DFT results

Q: What does r2SCAN on HSE06 geometries give for an Os atom occupying a Zn lattice site (Os_Zn) in wurtzite ZnO (P6_3mc) (charge +3, spin 1/2, about Cs symmetry, nucleus: Zn with 4 O at 1.95 to 2.08 Å, 3.43 Å from the atom with the most spin)?
A: The ⁶⁷Zn quadrupolar coupling constant CQ is 14.7 MHz and the local spin population from Voronoi analysis is 0.008 electrons.

Task: estimate the PBEsol on HSE06 geometries result for Y on Al's site next to Zn on Al's site in wurtzite AlN (P63mc) (charge +1, spin 1, about C1 symmetry, nucleus: Zn with 4 N at 1.93 to 2.19 Å, part of the defect, 1.96 Å from the atom with the most spin).
Answer: ⁶⁷Zn quadrupolar coupling constant CQ 30.5 MHz and local spin population from Voronoi analysis 0.097 electrons